Calculated properties

Compound & Space group & Functional & non-dissociative H2O adsorption energy with the r2SCAN functional [eV] \\
\hline
(111)-oriented AuCu7 surface & Fm-3m & r²SCAN & -0.31 \\